DFT results

Crystal; Symmetry; System; Theory; Remark; Result
gas-phase reaction SeH(NiPr2) → SeH(NHiPr) + propene; -; -; transition-state theory on PBE0-D3(BJ); not checked against measurements; "log10 of the high-pressure rate constant in s⁻¹ (200 °C) -14.8; log10 of the high-pressure rate constant in s⁻¹ (300 °C) -9.8; log10 of the high-pressure rate constant in s⁻¹ (400 °C) -6.3"
ordered Hf0.5Zr0.5O2; #7; substitutional Ga on the Hf site, polar orthorhombic phase, Hf and Zr in alternate (001) planes, charge -2, spin 1/2, about C1 symmetry, nucleus: Zr with 7 O at 2.01 to 2.29 Å, 3.46 Å from the atom with the most spin; PBEsol on HSE06 geometries; "this charge is never the stable one; the isotropic part is numerically unsure by about 3 MHz; the isotropic part lacks core polarization"; isotropic ⁹¹Zr hyperfine coupling a -5.26 MHz
glassy InGaZnO4; -; "Zn atom (bonded to 4 O; 3.82 Å from the defect) at interstitial H (charge -1; as a hydroxyl; nearest metals Zn at 2.4 Å, Ga at 2.4 Å, Zn at 2.7 Å, In at 3.1 Å and In at 3.3 Å)"; LAK on r2SCAN geometries; "such values missed their lab check; a learned potential made the glass; metals trap two of the electrons, and in HSE06 such forms are almost never as stable as charge +1; includes a lasting rearrangement of the glass"; quadrupole coupling C_Q of ⁶⁷Zn 19.8 MHz
the reaction CH3NCH2* → CH2NCH2* + H* on Si-terminated tetragonal WSi2(112); -; -; r2SCAN+rVV10//rev-vdW-DF2; "the same calculation in rev-vdW-DF2 missed its lab check; the surface itself rearranges"; activation barrier from the adsorbed reactant 0.68 eV